Simulation summary

We ran DFT-r2SCAN on PtAl₂ (platinum dialuminide) (space group Fm3̄m) (fluorite-type structure, at 8 GPa hydrostatic pressure, shear on (001) along [110] with other stresses relaxed, stress and strain relative to the pressurized state) (remark: past the first instability in r2SCAN) and found that its volume strain εV under 30.5% applied shear strain is -4.0 %, its volume strain εV under 31.5% applied shear strain is -4.4 % and its volume strain εV under 32.4% applied shear strain is -5.1 %. We ran DFT-r2SCAN on AlAs (space group F-43m) (under a constant hydrostatic pressure of 8 GPa, in tension along [111], other stresses relaxed, stress and strain counted from the hydrostatic state) and found that its volume change at 15% tensile strain is 8.5 %, its volume change at 17.5% tensile strain is 10.4 %, its volume change at 20% tensile strain is 12.3 %, its volume change at 22.5% tensile strain is 14.5 % and its volume change at 25% tensile strain is 16.9 %. When SnO₂ (tin dioxide) (space group P4₂/mnm) (rutile structure, uniaxial tensile stress along [110]) is calculated with DFT-r2SCAN (remark: past the first instability in r2SCAN), the volume change at 10% tensile strain is 8.3 %, the volume change at 12.5% tensile strain is 10.8 %, the volume change at 15% tensile strain is 13.3 %, the volume change at 17.5% tensile strain is 16.0 % and the volume change at 20% tensile strain is 18.6 %. We ran DFT-r2SCAN on WC (tungsten carbide) (space group P6̄m2) (structure type WC, uniaxial strain ⊥ (112̄0), laterally clamped) and found that its volume change at 1.2% tensile strain is 1.2 %, its volume change at 3% tensile strain is 3.0 %, its volume change at 6% tensile strain is 6.0 %, its volume change at 9% tensile strain is 9.0 %, its volume change at 12% tensile strain is 12.0 % and its volume change at 15% tensile strain is 15.0 %. When Mo₃Al (space group Pm3̄n) (structure type Cr₃Si, tensile axis ∥ [111], other σij = 0) is calculated with DFT-r2SCAN, the volume change at 1% tensile strain is 0.4 %, the volume change at 2.5% tensile strain is 1.1 %, the volume change at 5% tensile strain is 2.2 %, the volume change at 7.5% tensile strain is 3.4 %, the volume change at 10% tensile strain is 4.5 % and the volume change at 12.5% tensile strain is 5.7 %.